formula	space group	method	bulk modulus [GPa]
UZr$_{3}$Tc$_{4}$	#47	DFT (r2SCAN)	181
Mg$_{5}$Au$_{4}$Ge	#123	DFT (r2SCAN)	83